First-principles data

formula; system; method; remark; result
amorphous In-Ga-Zn-O (In:Ga:Zn = 1:3:2); "Ga atom (bonded to 4 O; 3.05 Å from the defect) at an O vacancy (charge 0; the missing O was bonded to 1 In, 1 Ga and 1 Zn; nearest metals Zn at 1.5 Å, Ga at 1.6 Å, In at 2.5 Å, Ga at 3.1 Å and Ga at 3.1 Å)"; LAK on r²SCAN geometries; "such values missed their lab check; a learned potential made the glass"; C_Q (e²qQ/h) of ⁷¹Ga 17.1 MHz
amorphous InGaZnO4 of low density (4.75 g/cm³); "Ga atom (bonded to 4 O; 2.30 Å from the defect) at an O vacancy (charge +2; the missing O was bonded to 1 In, 1 Ga and 1 Zn; nearest metals Zn at 1.7 Å, In at 2.3 Å, Ga at 2.3 Å, Ga at 3.3 Å and Zn at 3.5 Å)"; r²SCAN; "such values missed their lab check; a learned potential made the glass"; "C_Q (e²qQ/h) of ⁷¹Ga 23.9 MHz; quadrupolar asymmetry parameter ηQ 0.34"
a-Ga-Zn-O (cation ratio Ga:Zn = 5:1); "Ga atom (bonded to 5 O; to 4 O without the defect; 3.99 Å from the defect) at an O vacancy holding one H (charge +1; as H on metal; the missing O was bonded to 3 Ga; nearest metals Ga at 1.7 Å, Ga at 1.8 Å, Ga at 2.2 Å, Ga at 3.5 Å and Ga at 3.5 Å)"; LAK on r²SCAN geometries; "such values missed their lab check; a learned potential made the glass; the sign means little, as η is near 1"; C_Q (e²qQ/h) of ⁷¹Ga -15.1 MHz
amorphous In-Ga-Zn oxide (In:Ga:Zn = 2:1:1); "Ga atom (bonded to 4 O; 3.75 Å from the defect) at an O vacancy holding two H (charge 0; as two H on metals; the missing O was bonded to 4 In; nearest metals In at 1.9 Å, In at 2.4 Å, In at 2.6 Å, In at 3.5 Å and In at 3.6 Å)"; LAK on r²SCAN geometries; "such values missed their lab check; a learned potential made the glass; includes a lasting rearrangement of the glass"; C_Q (e²qQ/h) of ⁷¹Ga 21.6 MHz
amorphous Ga2O3; "Ga atom (bonded to 4 O; 3.35 Å from the defect) at interstitial H (charge -1; as a hydroxyl; nearest metals Ga at 2.5 Å, Ga at 2.5 Å, Ga at 2.8 Å, Ga at 3.0 Å and Ga at 3.0 Å)"; r²SCAN; "such values missed their lab check; a learned potential made the glass; metals trap two of the electrons, and in HSE06 such forms are almost never as stable as charge +1; includes a lasting rearrangement of the glass; the sign means little, as η is near 1"; "C_Q (e²qQ/h) of ⁷¹Ga 25.1 MHz; quadrupolar asymmetry parameter ηQ 0.96"
amorphous In-Ga-Zn-O (In:Ga:Zn = 2:3:1); "Ga atom (with a share of the trapped electrons; neighbours O at 1.87, 1.88 and 1.99 Å; nearest metal Ga at 2.65 Å; 2.61 Å from the defect) at an O vacancy holding one H (charge -1; as H on metal; the missing O was bonded to 1 In and 2 Ga; nearest metals Ga at 2.0 Å, In at 2.1 Å, Ga at 2.2 Å, Ga at 2.6 Å and Ga at 3.4 Å)"; r²SCAN; "such values missed their lab check; a learned potential made the glass; it may ionize in a larger cell; metals trap two of the electrons, and in HSE06 such forms are almost never as stable as charge +1"; "C_Q (e²qQ/h) of ⁷¹Ga 22.0 MHz; quadrupolar asymmetry parameter ηQ 0.72"
a-In-Ga-O (cation ratio In:Ga = 1:1); Ga atom (bonded to 4 O at 1.85 to 1.90 Å), defect-free, quenched sample 1; LAK on r²SCAN geometries; "such values missed their lab check; a learned potential made the glass"; C_Q (e²qQ/h) of ⁷¹Ga -15.3 MHz
amorphous In-Ga-Zn-O (In:Ga:Zn = 2:2:1); Ga atom (bonded to 4 O at 1.83 to 1.86 Å), defect-free, quenched sample 2; r²SCAN; "such values missed their lab check; a learned potential made the glass; the sign means little, as η is near 1"; "C_Q (e²qQ/h) of ⁷¹Ga 13.9 MHz; quadrupolar asymmetry parameter ηQ 0.91"